[MS-PBEl] Y2CS in R-3m, no. 166, P at the C position, 1 in 7 (remark: doubtful: it includes the strain energy of another functional's geometry): substitution energy = -2.25 eV
[HSE06 hybrid DFT] ordered Sn0.5Ge0.5O2 in I41md, no. 109, Sb at the Ge position, 16.7% Sb: calculated widest gap near the Fermi level = 2.390 eV, calculated gap between filled and empty levels = 0.000 eV
[rev-vdW-DF2] YRuIrSi2 in I-4m2, no. 119: density of states within about 0.4 eV of the Fermi level = 0.349 states/eV per atom
[DFT (PBEsol)] Nb2S in P4/nmm, no. 129: volume = 16.5 Å³/atom